TM run on Ni2AuIn2 (P4/mbm, No. 127), indium-site mercury (Hg_In), 1 out of 12 finished: DOS near EF (about ±0.4 eV) = 0.550 states/eV per atom
r²SCAN run on ScAgAs2, film with its surfaces parallel to the (101) planes, ~11 Å thick, indexed on the ordered crystal's axes, outermost Ag replaced by Li finished: work function = 3.1 eV
HISS run on Zr3S2Se4, neutral S-on-Se antisite (site 2 of 2) in a sheet, 27-atom cell finished: CBM depth below vacuum = 5.0 eV
HSEsol run on CaZn (R-3m), (11-20) surface, 4.3 Å film finished: DOS near EF (about ±0.2 eV) = 0.716 states/eV per atom
HSE06 run on In4Al3P5Sb2 (Cm, No. 8), neutral indium vacancy defect (Vac_In) (site 3 of 4), 42-atom host supercell (remark: doubtful: a hybrid seldom loses a moment, so this one has probably kept a false state from its start) finished: computed largest spacing between adjacent energy levels near the Fermi level = 0.339 eV, computed E_gap (HOMO-LUMO) = 0.000 eV, net μ_spin per cell = 0.000 μ_B, largest local spin magnetic moment μ_spin = 0.064 μ_B
PBEsol+D3 run on As2Se3 (C2/m), sheet, 1 layer finished: CBM depth below vacuum = 4.5 eV
HISS run on HfSb (P2_13, No. 198) finished: volume = 22 Å3/atom
r²SCAN+rVV10 run on Pd4NiAl5(110) (P4/mmm, No. 123), 8.5-Å-thick slab finished: computed energy band gap = 0.0 eV
PBEsol+DMFT run on β-cobalt, substitutional rhodium (Rh_Co), 1 out of 27 finished: largest persistent d-electron local moment in the paramagnet = 0.706 μ_B, largest instantaneous d-electron local moment = 1.607 μ_B
LDA run on chalcopyrite AgGaS2 (I-42d), Y substituting for Ag, 1 in 16 (remark: doubtful: it includes the strain energy of another functional's geometry) finished: ΔE_sub = -0.8 eV
HSE06 run on RbEuS2(11-20) (R-3m, No. 166), 8.3-Å-thick slab (remark: doubtful: it includes the strain energy of another functional's geometry) finished: surface energy = 0.6 J/m^2
r²SCAN+D3(BJ) run on K4Ba4Hg4BiSb3 (P-43m) (remark: doubtful: it includes the strain energy of another functional's geometry) finished: enthalpy of mixing ΔH_mix from the F-43m end members KBaHgBi and KBaHgSb = 0.096 meV/atom
TASK run on Ti2Ga (Cmcm) finished: DOS near EF (about ±0.4 eV) = 0.821 states/eV per atom
PBEsol run on Cu4MnNiGe2S8 (Amm2, No. 38) finished: mass density = 4.489 g/cm^3, average nearest-neighbour interatomic distance = 2.241 Å, cell parameter a = 7.437 Å, lattice parameter b = 7.443 Å, lattice constant c = 10.28 Å, average distance between Mn and its 4 nearest neighbours = 2.339 Å
SevenNet-l3i5 (machine-learned potential) run on CaMg3La2Pt4 (C222, No. 21) finished: VRH shear modulus G = 6.78 GPa, isotropic Young's modulus in the Voigt–Reuss–Hill (VRH) scheme = 19.72 GPa, largest normal-mode wavenumber at the simulation cell's Brillouin-zone center = 300.2 cm-1, enthalpy of mixing ΔH_mix from the I4/mmm end members Mg2LaPt2 and Ca2LaPt2 = 20.43 meV/atom, Hill-averaged Poisson ratio = 0.455, speed of sound (longitudinal, polycrystalline) = 3.073 km s⁻¹
BLYP run on calcium titanate-type magnesium aluminate, aluminum-site ruthenium (Ru_Al), 1 out of 12 finished: computed E_gap (HOMO-LUMO) = 0.075 eV